crystal	case	theory	remark	common logarithm of the barrier-crossing rate coefficient in s⁻¹ at 100 °C	common logarithm of the barrier-crossing rate coefficient in s⁻¹ at 200 °C	common logarithm of the barrier-crossing rate coefficient in s⁻¹ at 300 °C	common logarithm of the barrier-crossing rate coefficient in s⁻¹ at 400 °C
dimerized silicon (100)-(2×1) whose dimers each carry one hydrogen atom and one OH group, the latter always on the same side of the row	reaction O-H* + O-SiH(NMe2)2* → (O)2SiH(NMe2)* + HNMe2 (later ligand exchange; following O-H* + SiH(NMe2)3 → O-SiH(NMe2)2* + HNMe2; the grafted Si is bonded to one O of the surface), 1.18 nm² cell	transition-state theory on HSE06-D3(BJ)//r2SCAN+rVV10 with a ωB97M-V cluster correction	r2SCAN+rVV10 missed its lab check on barriers; may be largely strain	-0.1	2.7	4.5	5.8